DFT results

According to SCAN, BaAg2SiSe4 in I222 (remark: doubtful: it includes the strain energy of another functional's geometry) has a formation enthalpy of -0.88 eV per atom.

According to PET-OMat-S (machine-learned potential), NiSiGe in Pmn21 has a formation enthalpy of -0.16 eV per atom.

At the r2SCAN+rVV10 level, NbWS4 in C2/m shows a formation enthalpy of -0.97 eV per atom.

At the HSE06 level, ZrNbW2N4 in Pmm2 (remark: doubtful: it includes the strain energy of another functional's geometry) shows a formation enthalpy of -0.80 eV per atom.

At the HSE06 level, Cu2HgSiSe4 in I-42m shows a formation enthalpy of -0.42 eV per atom.

According to LDA, Rb2YScSe2S2 in P2/m has a formation enthalpy of -1.83 eV per atom.

According to r2SCAN+D3(BJ), BaRuAs in P4/nmm has a formation enthalpy of -0.75 eV per atom.

At the PET-OMat-S (machine-learned potential) level, PtTe5 in P2/m shows a formation enthalpy of -0.18 eV per atom.